C₁₀H₈Cu₂N₈ (space group No. 14) was studied in r2SCAN+rVV10, where its Cu 3d orbital occupancy per atom equals 9.7, its normalized first moment of the occupied Cu 3d projected density of states about the VBM equals -1.16 eV, its C 2p orbital occupancy per atom equals 2.6, its normalized first moment of the occupied C 2p projected density of states about the VBM equals -6.29 eV, its N 2p orbital occupancy per atom equals 3.3 and its normalized first moment of the occupied N 2p projected density of states about the VBM equals -6.03 eV.
Within r2SCAN+rVV10 shifted to the HSE06 gap, C₉H₇FN₂O (space group No. 19) is found to have a long-wavelength limit of the optical refractive index n∞ of 1.83, a high-frequency dielectric constant ε∞ of 3.33, an index of refraction n for 589 nm light of 1.88, an optical anisotropy Δn in the long-wavelength limit of 0.436, a Δn at 589 nm of 0.504 and an Abbe number Vd of 19.
Within r²SCAN, Rh₂NbZr₃ (space group No. 123) is found to have an average net Bader charge per Zr atom of 1.28 e, an average net Bader charge per Nb atom of -0.67 e and an average net Bader charge per Rh atom of -1.58 e.
PtNiMo (space group No. 44) was studied in r²SCAN, where its Fermi-level DOS including spin-orbit effects equals 0.64 per eV per atom.
C₁₀H₁₀Br₆CuN₂ (space group No. 2) was studied in r2SCAN+rVV10 shifted to the HSE06 gap, where its long-wavelength limit of the optical refractive index n∞ equals 1.84, its high-frequency dielectric constant ε∞ equals 3.39, its index of refraction n for 589 nm light equals 1.94, its optical anisotropy Δn in the long-wavelength limit equals 0.156, its Δn at 589 nm equals 0.191 and its direct absorption edge (α = 1 μm⁻¹) equals 2.34 eV.
HfGeBr₆ (space group No. 12) was studied in HSE, where its calculated lowest direct bandgap equals 3.16 eV, its calculated band gap including spin-orbit coupling equals 3.05 eV and its calculated lowest direct energy gap with spin–orbit effects equals 3.08 eV.
RuNiLa₂ (space group No. 38) was studied in r²SCAN, where its magnitude of CQ(Ru) equals 40.8 MHz and its highest Ru NQR frequency equals 11.6 MHz.
Within r²SCAN, PaP2 (space group P4/nmm) is found to have a bulk modulus of 129 GPa.
Within r2SCAN+rVV10, GaZn₂LiCl₆ (space group No. 15) is found to have a Zn 3d orbital occupancy per atom of 10, a normalized first moment of the occupied Zn 3d projected density of states about the VBM of -6.42 eV, a Ga 4s orbital occupancy per atom of 1.9, a normalized first moment of the occupied Ga 4s projected density of states about the VBM of -2.56 eV, a Ga 4p orbital occupancy per atom of 0.8 and a Cl 3p orbital occupancy per atom of 5.6.
VNp₂Na₃N₆ (space group No. 12) was studied in r²SCAN, where its size of the spin moment per neptunium atom with spin-orbit interaction included equals 1.31 Bohr magnetons, its size of the spin moment per vanadium atom with spin-orbit interaction included equals 1.22 Bohr magnetons and its total ms (with SOC) equals 3.83 μB per formula unit.
IrCo₃La₂Si₄ (space group No. 115) was studied in r²SCAN, where its net magnetic moment μ equals 0.00 μB/atom.
Within r2SCAN+U, Ba2MnHfO6 (space group Fm-3m) is found to have an electron effective mass m* of 2.70 m0.
C₂₁H₁₃ClO (space group No. 2) was studied in r2SCAN+rVV10 shifted to the HSE06 gap, where its long-wavelength limit of the optical refractive index n∞ equals 1.97, its high-frequency dielectric constant ε∞ equals 3.89, its index of refraction n for 589 nm light equals 2.15, its optical anisotropy Δn in the long-wavelength limit equals 0.549, its Δn at 589 nm equals 0.828 and its direct absorption edge (α = 1 μm⁻¹) equals 2.63 eV.
Within r2SCAN+U, Pu₂SeF₄ (space group No. 166) is found to have a largest magnetic moment from the spin density integrated over an atomic sphere of 4.47 Bohr magnetons.
Within r2SCAN+U, CsAlVO(PO₄)₂·H₂O (space group No. 14) is found to have a Vzz at the Cs nucleus of -4.91 ×10²¹ V/m², an EFG asymmetry (Cs) of 0.97, a magnitude of CQ(Cs) of 0.407 MHz, a highest Cs NQR frequency of 0.078 MHz, a Vzz at the Al nucleus of 0.61 ×10²¹ V/m² and an EFG asymmetry (Al) of 0.55.
Within HSE, HfCd₂PbO₆ (space group No. 146) is found to have a calculated lowest direct bandgap of 2.78 eV, a calculated band gap including spin-orbit coupling of 2.79 eV and a calculated lowest direct energy gap with spin–orbit effects of 2.79 eV.